First-principles data

* Pb8Se3S3 (space group #12): HSE06 (remark: doubtful: the cell and its end members may not have kept one structure) ΔE_mix vs. R-3m Pb4S3 and R-3m Pb4Se3 3.793 meV/atom